[HSE03] Ba4SSe3 (space group P4/mmm): theoretical bandgap energy = 2.63 eV
[DFT-HSE06] BaTa2O6 (space group P-31m): theoretical bandgap energy = 5.92 eV [measured: BaTa2O6 (orthorhombic): band gap = 4.1 eV]
[BEEF-vdW] InSi5 (space group P4/mmm): theoretical bandgap energy = 0.00 eV
[DFT-HSE06] ScZnAlO4 (space group R3m), -3.6% uniaxial strain along [0001], other dimensions held: theoretical bandgap energy = 5.34 eV
[rMS-RPBEl] Y3ScC2Te2 (space group P3m1): theoretical bandgap energy = 0.00 eV
[DD-PBE0] MgZnRb2F6 (space group Fm-3m): theoretical bandgap energy = 11.40 eV
[DFT-HSE06] MnAlSi (space group I4mm): theoretical bandgap energy = 2.09 eV
[DFT-HSE06] Li5NBr2 (space group Immm), at 4 GPa: theoretical bandgap energy = 3.60 eV
[DFT-HSE06] In2S2Te (space group I41md): theoretical bandgap energy = 2.45 eV
[SCAN0] Al2B3N5 (space group R3m): theoretical bandgap energy = 5.16 eV
[DFT-HSE06] RbGaH4 (space group F-43m): theoretical bandgap energy = 5.92 eV
[N12] InGaPSb (space group Pmm2): theoretical bandgap energy = 0.00 eV